Calculated properties

Task: estimate the RPBE on rescaled r2SCAN geometries result for a freestanding 1.72-nm-thick (111)-oriented thin film of zirconium(III) nitride in Fm3̄m, no. 225 (13 atomic layers, both faces Zr-terminated) (remark: this method missed its lab check on elements' work functions).
Answer: electron work function 4.11 eV

Task: estimate the rev-vdW-DF2//r2SCAN+rVV10 result for bare Al(111) following fluorine adsorption, 1.2 × 10¹⁴ cm⁻² F added (0.83 nm² cell) (remark: r2SCAN+rVV10 missed its lab check on level shifts).
Answer: E_vac − EF 4.80 eV and Δφ vs. the unmodified surface 0.56 eV

Q: What does r2SCAN+rVV10 give for pseudomorphic Hf on TiN(111) with a full monolayer of O on the next N sites (1 monolayer) (remark: an idealized termination)?
A: The work function, φ is 4.26 eV, the shortest adlayer–O(substrate) interatomic distance, first adlayer is 2.00 Å, the mean Bader charge per first-layer atom is 0.48 e, the absolute value of the Hirshfeld-projected spin moment per atom, top layer is 0.91 Bohr magnetons and the top-layer d-band center, εd − EF is 1.60 eV.

Q: What does rev-vdW-DF2 give for CH₂CHCH₂/CoAl(110), Al/Co-terminated surface (0.91 nm² cell)?
A: The WF at 4.4 per nm² is 3.82 eV, the mean net charge per adsorbate from Bader analysis, coverage 4.4 per nm² is -0.58 e, the WF at 6.6 per nm² is 4.21 eV and the mean net charge per adsorbate from Bader analysis, coverage 6.6 per nm² is -0.52 e.

Task: estimate the rev-vdW-DF2 result for an adlayer of cod on Si-terminated PtSi(011) (axes b < a < c) (1.58 nm² cell, cod: 1,5-cyclooctadiene) (remark: lies above a mixture of thinner and denser layers in rev-vdW-DF2).
Answer: WF at 1.3 per nm² 4.42 eV and mean net charge per adsorbate from Bader analysis, coverage 1.3 per nm² -1.10 e

Task: estimate the r2SCAN+rVV10 result for pseudomorphic copper on nickel (111) (2 monolayers) (remark: the program warned about an electronic state).
Answer: work function, φ 5.05 eV, shortest adlayer–Ni(substrate) interatomic distance, first adlayer 2.50 Å, mean Bader charge per first-layer atom 0.03 e, absolute value of the Hirshfeld-projected spin moment per atom, top layer 0.00 Bohr magnetons and top-layer d-band center, εd − EF -2.71 eV

Q: What does r2SCAN+rVV10 give for an isolated Au adatom on free-standing graphene containing a Stone-Wales defect (where it lands, in a periodic sheet of 72 atoms) (remark: the atom heals the defect)?
A: The WF, atom side is 4.62 eV.

Task: estimate the r2SCAN+rVV10 result for pseudomorphic aluminum on rhodium (111) (2 monolayers) (remark: the slab's magnetism may be an artefact).
Answer: work function, φ 3.88 eV, shortest adlayer–Rh(substrate) interatomic distance, first adlayer 2.51 Å and absolute value of the Hirshfeld-projected spin moment per atom, top layer 0.00 Bohr magnetons